[harmonic transition-state theory on r2SCAN+rVV10//rev-vdW-DF2] dissociation of adsorbed SiH3CH3 into adsorbed SiH2CH3 and H on Cl-covered, Si-terminated tetragonal MoSi2(112) (8.1 Cl nm⁻²), supercell area of 1.24 nm² (remark: the same calculation in rev-vdW-DF2 missed its lab check on clean surfaces' barriers; the layer has a lower arrangement that the search missed; the surface itself rearranges; the layer rearranges into a higher form than its reference, and a lower one may exist; may include a further rebuilding of the surface): log10 of the unblocked reaction probability per gas-surface encounter at 300 °C (no blocking by the layer) = -14.5
[RPBE//rev-vdW-DF2] reaction Ru(MeCp)2* → Ru(cyclo[C(CH2)CHCHCHCH])(MeCp)* + H* on Ru(0001) precovered with 10.1 H per nm², supercell area of 1.59 nm² (remark: the search may have missed a lower arrangement of the layer; any barrier to entering the layer is left out): E_TS − E(gas-phase reactant) = 1.50 eV
[HSE06 ΔSCF on r2SCAN geometries] HfO4Zr (Pc, monoclinic), Ti(Hf)–N(O) center, polar orthorhombic phase, Hf and Zr in alternate (001) planes, charge +3, on the O site with 2 Hf at 2.04 to 2.13 Å and 1 Zr at 2.17 Å, atom: Ti with 6 O at 1.91 to 2.23 Å and 1 N at 1.98 Å, part of the defect (remark: such values missed their lab check, which had only other elements): Ti 2p core-level binding energy shift relative to substitutional Ti on the Hf site in charge state 0 = -0.22 eV
[HSE06 (partly with r2SCAN force constants) + T-matrix] tetragonal rutile O2Sn, point defect P(Sn), charge state +1 (remark: not checked against measurements; the defect's scattering is probably a little low; a charged defect's resonance can depend on the cell's size): f_res,min from the phonon scattering phase shifts, sharp or broad resonance = 4.6 THz